DFT results

(0001) MgAg3Zn3 surface (space group No. 176), t_film = 9.0 Å
functional: PET-MAD-S 1.6 (machine-learned potential)
γ_surf: 0.92 J/m^2

(010) Ca2GaAl2 surface (space group No. 12), t_film = 8.9 Å
functional: LDA
remark: doubtful: it includes the strain energy of another functional's geometry
γ_surf: 1.02 J/m^2

(100) In2AlAs3 surface (space group No. 5), t_film = 6.3 Å
functional: PBEsol
γ_surf: 0.69 J/m^2

Mn2Rh3Sb (space group P-3m1), (11-20) surface, 8.7 Å film
functional: r2SCAN
γ_surf: 1.56 J/m^2

(110) MnCoCdSi surface (space group No. 99), t_film = 3.9 Å
functional: MACE-MPA-0 (machine-learned potential)
γ_surf: 1.22 J/m^2

(100) WRhPtNi surface (space group No. 119), t_film = 5.7 Å
functional: rev-vdW-DF2
remark: doubtful: it includes the strain energy of another functional's geometry
γ_surf: 3.09 J/m^2

(11-20) Ge2STe surface (space group No. 160), t_film = 4.0 Å
functional: optB86b-vdW
remark: doubtful: it includes the strain energy of another functional's geometry
γ_surf: 0.35 J/m^2

(110) Sr2AgGa surface (space group No. 123), t_film = 10.8 Å
functional: HSE06
remark: doubtful: it includes the strain energy of another functional's geometry
γ_surf: 0.45 J/m^2